Computed values

Bi2ZnLa6 in P-62m, No. 189 by r2SCAN+rVV10 → saturation magnetization 0.23 T, spin polarization of the density of states at the Fermi level 67 %
C24H24CuN6O8S2 in P-1 by r2SCAN+rVV10 → saturation magnetization 0.020 T
RhFeTi2 in Fm-3m, No. 225 by DFT-r2SCAN → saturation magnetization 0.17 T, spin polarization of the density of states at the Fermi level 44 %
CuNi2Se4 in Fd-3m by DFT-r2SCAN → saturation magnetization 0.11 T, spin polarization of the density of states at the Fermi level 68 %
UAc2Cs2S6 in C2/m, No. 12 by r2SCAN+rVV10 → saturation magnetization 0.059 T
PuLiRbS3 in Cmcm, No. 63 by r2SCAN+rVV10 → saturation magnetization 0.31 T
Sc6FeIn2 in P-62m by DFT-r2SCAN → saturation magnetization 0.065 T, spin polarization of the density of states at the Fermi level 44 %
Y5GeSi2 in I4/mcm by DFT-r2SCAN → saturation magnetization 0.046 T, spin polarization of the density of states at the Fermi level 64 %